Simulation summary

Calculations on the neutral H interstitial in Ga4CaBaO8 in Imm2 (28-atom cell, from the pure elements) with PET-OMat-S (machine-learned potential) yield a defect formation energy of 0.92 eV. Calculations on a neutral Os-site vacancy in Al2Os in I4/mmm (under -1.6% of biaxial strain in the (001) plane, 27-atom cell, Os-rich) with LAK (remark: doubtful: it includes the strain energy of another functional's geometry) yield a defect formation energy of 3.39 eV. With DFT-PBEsol, we obtain for a neutral Ti vacancy in ZrTiSi4 in Amm2 (30-atom cell, from the pure elements) (remark: doubtful: it includes the strain energy of another functional's geometry) a defect formation energy of 3.12 eV. With PET-OMat-S (machine-learned potential), we obtain for a neutral S vacancy in pyrite-type RuS2 in Pa-3 (24-atom cell, Ru-rich) a defect formation energy of 2.42 eV. With PET-MAD-S 1.6 (machine-learned potential), we obtain for a neutral W-site vacancy in WB4 in Immm (under +1.5% of biaxial strain in the (001) plane, 40-atom cell, W-rich) a defect formation energy of 4.67 eV. With PET-OMAD-S (machine-learned potential), we obtain for a neutral S interstitial in PtSSe in P-3m1 (24-atom cell, from the pure elements) (remark: doubtful: it includes the strain energy of another functional's geometry) a defect formation energy of 2.26 eV. With MACE-MPA-0+D3(BJ) (machine-learned potential), we obtain for a neutral Mo-on-W antisite defect in MoWS2Se2 in P3m1 (24-atom cell, from the pure elements) a defect formation energy of -0.27 eV. With DFT-r2SCAN, we obtain for a neutral Te-on-Sb antisite defect (site 1 of 4) in Sb2SeTe2 in P1 (30-atom cell, from the pure elements) (remark: doubtful: it includes the strain energy of another functional's geometry) a defect formation energy of 1.17 eV. Calculations on a neutral Al-site vacancy in AlHf4N3 in P6_3/mmc (48-atom cell, from the pure elements) with DFT-r2SCAN (remark: doubtful: it includes the strain energy of another functional's geometry) yield a defect formation energy of 3.51 eV. Calculations on a neutral Ge-site vacancy (site 3 of 5) in Ge5Si3 in P3m1 (32-atom cell, Si-rich) with DFT-PBE yield a defect formation energy of 2.25 eV. With PET-OMat-S (machine-learned potential), we obtain for a neutral Zr vacancy in Ba2ZrSnO6 in P4/mmm (40-atom cell, from the pure elements) a defect formation energy of 15.62 eV. Calculations on a neutral Te-site vacancy in W2Se3Te in P-1 (24-atom cell, from the pure elements) with DFT (LDA) (remark: doubtful: it includes the strain energy of another functional's geometry) yield a defect formation energy of 2.79 eV.